{"formula": "PdCu₂Te₄", "sg": "Imma", "xc": "r2SCAN", "5p orbital population per Te atom (occupied states)": 4.3, "mean energy of the filled tellurium 5p states measured from the Fermi level [eV]": -3.20}
{"formula": "BaPd3Ge2", "sg": "P6/mmm", "xc": "r2SCAN", "5p orbital population per Ba atom (occupied states)": 6.0, "mean energy of the filled barium 5p states measured from the Fermi level [eV]": -14.05, "4d orbital population per Pd atom (occupied states)": 9.4, "mean energy of the filled palladium 4d states measured from the Fermi level [eV]": -3.56, "4s orbital population per Ge atom (occupied states)": 1.5, "mean energy of the filled germanium 4s states measured from the Fermi level [eV]": -9.35}
{"formula": "Ni₂LaCaAs₂", "sg": "P3̄m1", "xc": "r2SCAN", "5d orbital population per La atom (occupied states)": 2.1, "4f orbital population per La atom (occupied states)": 0.2, "mean energy of the filled lanthanum 4f states measured from the Fermi level [eV]": -1.61, "3d orbital population per Ni atom (occupied states)": 9.0, "mean energy of the filled nickel 3d states measured from the Fermi level [eV]": -1.50, "4s orbital population per As atom (occupied states)": 1.6}
{"formula": "Zr3Ru2Au", "sg": "P4/mmm", "xc": "r2SCAN", "4d orbital population per Zr atom (occupied states)": 2.9, "mean energy of the filled zirconium 4d states measured from the Fermi level [eV]": -2.68, "4d orbital population per Ru atom (occupied states)": 7.4, "mean energy of the filled ruthenium 4d states measured from the Fermi level [eV]": -2.77, "5d orbital population per Au atom (occupied states)": 9.5, "mean energy of the filled gold 5d states measured from the Fermi level [eV]": -5.28}
{"formula": "RuBi₂AgO₆", "sg": "R3", "xc": "r2SCAN", "4d orbital population per Ag atom (occupied states)": 9.8, "silver 4d band centre (filled states only, valence band top at zero) [eV]": -2.29, "6s orbital population per Bi atom (occupied states)": 1.8, "bismuth 6s band centre (filled states only, valence band top at zero) [eV]": -9.08, "6p orbital population per Bi atom (occupied states)": 1.3, "bismuth 6p band centre (filled states only, valence band top at zero) [eV]": -4.47}
{"formula": "Zn₄CuPd₅", "sg": "P4/mmm", "xc": "r2SCAN", "4d orbital population per Pd atom (occupied states)": 9.6, "mean energy of the filled palladium 4d states measured from the Fermi level [eV]": -3.30, "3d orbital population per Cu atom (occupied states)": 9.8, "mean energy of the filled copper 3d states measured from the Fermi level [eV]": -2.29, "3d orbital population per Zn atom (occupied states)": 10, "mean energy of the filled zinc 3d states measured from the Fermi level [eV]": -7.50}
{"formula": "SnCdK₂", "sg": "Cmcm", "xc": "r2SCAN", "5p orbital population per Sn atom (occupied states)": 3.9, "tin 5p band centre (filled states only, valence band top at zero) [eV]": -1.15}
{"formula": "OsCu₂K₂O₆", "sg": "R3̄m", "xc": "r2SCAN+U", "2p orbital population per O atom (occupied states)": 4.9, "oxygen 2p band centre (filled states only, valence band top at zero) [eV]": -3.43}
{"formula": "IrFeAs₆", "sg": "C2/m", "xc": "r2SCAN", "4p orbital population per As atom (occupied states)": 3.4, "mean energy of the filled arsenic 4p states measured from the Fermi level [eV]": -3.62}
{"formula": "AlScGe₂", "sg": "P4/mmm", "xc": "r2SCAN", "4p orbital population per Ge atom (occupied states)": 2.7, "mean energy of the filled germanium 4p states measured from the Fermi level [eV]": -3.80}
{"formula": "C12H20N2O6", "sg": "P-1", "xc": "r2SCAN+rVV10", "2p orbital population per C atom (occupied states)": 2.6, "carbon 2p band centre (filled states only, valence band top at zero) [eV]": -4.55, "1s orbital population per H atom (occupied states)": 0.6, "hydrogen 1s band centre (filled states only, valence band top at zero) [eV]": -4.94, "2p orbital population per O atom (occupied states)": 4.7, "oxygen 2p band centre (filled states only, valence band top at zero) [eV]": -3.27}
{"formula": "GaZnAg₅", "sg": "P4/mmm", "xc": "r2SCAN", "4p orbital population per Ga atom (occupied states)": 2.6, "mean energy of the filled gallium 4p states measured from the Fermi level [eV]": -3.18}